Within HSE, Si-site In in beta-silicon nitride (remark: further charges may be stable) is found to have a photoluminescence linewidth at 300 K for recombination of a conduction-band electron with the defect in charge state 0 of 0.67 eV. Within r²SCAN, an O vacancy defect in alpha-quartz silica (P3₂21, trigonal) (remark: at or just beyond a band edge in HSE06) is found to have an ε(−/2−) − Ev of 7.24 eV. Within r2SCAN with HSE06 band edges, a Zn-on-S antisite defect in 15R-zinc sulfide (R3m, rhombohedral) (site 3a at 0 0 0.32) (remark: further charges may be stable) is found to have an ε(2+/+) − Ev of 1.68 eV, an Ec − ε(2+/+) of 1.74 eV, an ε(+/0) − Ev of 1.92 eV, an Ec − ε(+/0) of 1.50 eV, an ε(0/−) − Ev of 2.77 eV and an Ec − ε(0/−) of 0.66 eV. Interstitial H in Tc3Se4I (P21/c) was studied in r2SCAN+rVV10 with HSE06 band edges, where its ε(+/0) − Ev equals 1.12 eV, its Ec − ε(+/0) equals 0.33 eV, its ε(0/−) − Ev equals 1.28 eV and its Ec − ε(0/−) equals 0.17 eV. Sr₂Ti₃O₈ (C2/m, monoclinic) was studied in r²SCAN, where its energy above hull (E_hull) equals 46 meV atom⁻¹, its cohesive energy equals 6.48 eV/atom and its density equals 4.29 g/cm3. Within r²SCAN, a neutral Cd vacancy defect in Mg₅CdO₆ (C2/m, monoclinic) (Cd-rich) is found to have a formation enthalpy of 4.33 eV. N-site S complexed with a H interstitial in c-boron nitride was studied in r²SCAN, where its metastable ε(+/0) − Ev equals 1.91 eV. O-site Cl in MoO₃ (molybdenum trioxide) (Pna2₁, orthorhombic) (site 4a at 0.2 0.29 0.46, in the growth that favours it most) was studied in r2SCAN with HSE06 band edges (remark: further charges may be stable), where its ΔEf(q = +1) with the Fermi energy at the VBM equals -0.81 eV. Within HSE, Sn-site Cr in TiSnO₄ (I4₁md, tetragonal) is found to have an ε(2+/+) − Ev of 0.35 eV, an Ec − ε(2+/+) of 3.08 eV, an ε(+/0) − Ev of 0.67 eV, an Ec − ε(+/0) of 2.76 eV, an ε(0/−) − Ev of 1.23 eV and an Ec − ε(0/−) of 2.20 eV. Within r²SCAN, an isolated Cu impurity in NiPt₃ (P4/mmm, tetragonal) (remark: it replaces Pt) is found to have a solution enthalpy at the solid solubility limit of 0.22 eV and a ΔV on adding the solute of -3.0 Å³ per solute atom. Within HSE, Al-site C complexed with Al-site La in alpha-alumina (R3̄c, rhombohedral) is found to have a total magnetization for charge state q = +2 of 1 μ_B, a total magnetization for charge state q = +1 of 0 μ_B, a total magnetization for charge state q = 0 of 1 μ_B, a total magnetization for charge state q = -1 of 0 μ_B and a total magnetization for charge state q = -2 of 1 μ_B. Diffusion of O-site S via O vacancies in β-gallium oxide (q=0) was studied in HSE (remark: this method missed its lab check), where its energy barrier to migration along [0 1 0] equals 3.55 eV.